Task: estimate the DFT-PBEsol result for GaAs (+3% strain applied along the [001] axis) (remark: doubtful: the gap is so narrow that the bands may be inverted).
Answer: conduction-band effective mass 0.02 m_0
Experiment gives unstrained GaAs (cubic, F-43m) an electron mass of 0.067 m_e (300 K).

Q: What does DFT (LDA) give for tetragonal ordered Sn0.5Si0.5O2 (space group I-4, No. 82) (-3.6% strain applied along the [001] axis)?
A: The conduction-band effective mass is 0.59 m_0.

Task: estimate the DFT (LDA) result for rhombohedral ZnSiN2 (space group R3m, No. 160) (biaxially strained by +0.75% in the (0001) plane).
Answer: conduction-band effective mass 0.23 m_0

Task: estimate the WC result for w-BN.
Answer: conduction-band effective mass 0.41 m_0

Task: estimate the DFT-PBE result for defect chalcopyrite ZnGa2S4.
Answer: conduction-band effective mass 0.22 m_0

Q: What does DFT-PBEsol give for B4 MgS?
A: The conduction-band effective mass is 0.26 m_0.

Q: What does GLLB-SC give for rhombohedral ordered Cd0.5Zn0.5Te (space group R3m, No. 160)?
A: The conduction-band effective mass is 0.10 m_0.

Task: estimate the PBE+D2 result for diamond (C) (ε = +1.6% along [001], all other strain components zero).
Answer: conduction-band effective mass 0.40 m_0
Experiment gives unstrained C (diamond, Fd-3m) an electron mass of 0.386 m_e (single crystal, conductivity, time-resolved cyclotron resonance).

Task: estimate the DFT-r2SCAN result for famatinite-type In0.25Ga0.75N.
Answer: conduction-band effective mass 0.13 m_0

Task: estimate the DFT-PBEsol result for tetragonal BaAuSF (space group P4/nmm, No. 129).
Answer: conduction-band effective mass 0.30 m_0

Task: estimate the DFT-PBEsol result for NaO3Br (space group R3m).
Answer: conduction-band effective mass 0.60 m_0

Q: What does DFT-PBEsol give for half-Heusler TiCoSb (space group F-43m) (+1.2% biaxial strain in the (001) plane) (remark: doubtful)?
A: The conduction-band effective mass is 2.17 m_0.

Q: What does DFT (LDA) give for TiNiGe half-Heusler (under 6 GPa pressure)?
A: The conduction-band effective mass is 0.85 m_0.

Task: estimate the DFT-PBE result for cooperite (PtS) (ε = -2.25% along [001], all other strain components zero).
Answer: conduction-band effective mass 1.08 m_0

Q: What does DFT (LDA) give for Mg3STe2 (space group I-4m2)?
A: The conduction-band effective mass is 0.20 m_0.

Q: What does PBE+D3(BJ) give for MgZn3F8 (space group Immm)?
A: The conduction-band effective mass is 0.46 m_0.